Computed values

## V2FeCo9 (space group P4/mmm)
r²SCAN results
free-carrier plasma frequency: 3.68 eV
Fermi-surface rms average of vF: 2.59 ×10⁵ m/s
ρλ: 11.1 ×10⁻¹⁶ Ω m²
ωp,min: 3.13 eV
maximum Drude plasma frequency: 3.92 eV
ρ0λ along the best axis: 9.54 ×10⁻¹⁶ Ω m²

## intermetallic Ta4NbSn (space group C2/m)
r²SCAN results
free-carrier plasma frequency: 3.59 eV
Fermi-surface rms average of vF: 3.53 ×10⁵ m/s
ρλ: 14.3 ×10⁻¹⁶ Ω m²
ωp,min: 2.93 eV
maximum Drude plasma frequency: 3.95 eV
ρ0λ along the best axis: 11.4 ×10⁻¹⁶ Ω m²